First-principles data

With optB88-vdW//rev-vdW-DF2, we obtain for CH3OH* dissociation into CH3* and OH* on the Al/Ru-terminated RuAl(110) surface (remark: the same calculation in rev-vdW-DF2 missed its lab check; the path may rise further; only an estimate, as no saddle converged) an activation energy from the adsorbed reactant of 0.76 eV and an ETS relative to the gas-phase reactant of 0.04 eV. Calculations on a C atom (in C4H10N; bonded to 2 H, N and C; one of 2 alike) of the adsorbed product of the step SiH2(NEt2)2 → SiH2(NEt2)* + NEt2* on bare monoclinic HfO2(-111) (coverage 0.76 per nm²) with HSE06 ΔSCF on r2SCAN+rVV10 geometries (remark: its lab check passed, but had no case like this; the product may have lower forms) yield a C 1s binding energy (referenced to the vacuum level of the adsorbate-free surface, calibrated to one measured line) of 289.84 eV.